Simulation summary

PBE run on HfGeSi₄N₈ (space group Pm) (remark: doubtful: it includes the strain energy of another functional's geometry) finished: energy of mixing from GeSi2N4 and HfSi2N4 in the Pm structure = 17.52 meV/atom